According to DFT (r2SCAN), P migration by the interstitial mechanism in NiSi (Pnma) (at rest P takes a site of Ni and pushes that atom out, at the highest saddle for diffusion within the (001) plane, P next to 4 Ni and 2 Si, host Ni displaced off the lattice sites) has a lower vibrational energy ħω of P perpendicular to the migration path (host atoms fixed) of 44 meV and a higher P vibrational frequency ħω normal to the jump path in a rigid host lattice of 51 meV.
According to DFT (r2SCAN), the V_Ir–P complex in IrAl (Pm$\bar{3}$m, No. 221) (P next to 8 Al and 6 Ir) (remark: the real crystal is probably full of vacancies, unlike this ideal one) has a lowest of the three local vibrational mode energies of P (host atoms fixed) of 26 meV, a P vibrational energy ħω (middle of three modes, frozen host lattice) of 26 meV and a highest P vibrational frequency ħω in the rigid-lattice approximation of 26 meV.
According to DFT (r2SCAN), the V_Sc–P complex in scandium trialuminide (Pm$\bar{3}$m, No. 221) (P next to 8 Al and 1 Sc) has a lowest of the three local vibrational mode energies of P (host atoms fixed) of 27 meV, a P vibrational energy ħω (middle of three modes, frozen host lattice) of 34 meV and a highest P vibrational frequency ħω in the rigid-lattice approximation of 34 meV.